First-principles data

Formula & Space group & System & Method & Remark & Result \\
\hline
LuSe$_5$ & Cmcm & +3% (010) biaxial strain & rev-vdW-DF2 & - & cell volume per atom 27.5 Å3/atom \\
TaNi$_2$ & Fd$\bar{3}$m & - & PBEsol+SOC & - & density of states N(E) averaged over approximately E$_F$ ± 0.2 eV 1.435 states/eV per atom \\
InC$_4$O$_2$F$_2$ & P$\bar{1}$ & - & vdW-DF-C09 & doubtful: it includes the strain energy of another functional's geometry & formation energy -0.78 eV atom⁻¹ \\
TaCd & Cmme & - & DFT-PBEsol & - & cell volume per atom 18.7 Å3/atom \\